Calculated properties

1. Pt(CH3)3Cp adsorbed on Si-terminated PtSi(011) (axes b < a < c) precovered with 5.7 Cl per nm², in-plane cell area 1.58 nm²: rev-vdW-DF2 longest Pt-C bond length within the adsorbate 2.35 Å, longest C-C bond length within the adsorbate 1.44 Å